Calculated properties

| formula | system | theory | shortest adsorbate–surface N–Ru distance [Å] |
|---|---|---|---|
| EtNH2 adsorbed on bare Ru(0001) | intact molecule, surface coverage 0.99 nm^-2 | rev-vdW-DF2 | 2.20 |